1. reduced-density amorphous InGaZnO₄ (ρ = 4.75 g cm⁻³), In atom (bonded to 5 O; 2.74 Å from the defect) at interstitial H (charge -1; as a hydroxyl; nearest metals Ga at 2.4 Å, Zn at 2.7 Å, In at 2.7 Å, In at 2.9 Å and Ga at 2.9 Å): DFT-r2SCAN (remark: such values missed their lab check, which had only other elements; a learned potential made the glass; it may ionize in a larger cell; metals trap two of the electrons, and in HSE06 such forms are almost never as stable as charge +1) ¹¹⁵In quadrupolar coupling constant C_Q 295 MHz, electric-field-gradient (EFG) asymmetry η 0.18